complex of a 4-fold coordinated vacancy with neighboring Sc and Y atoms in HfO2 for Δμ(O) = −2 eV was studied in VASP (HSE06 single points, Freysoldt) (remark: Fermi level 2 eV below the conduction edge), where its E_form equals 2.92 eV.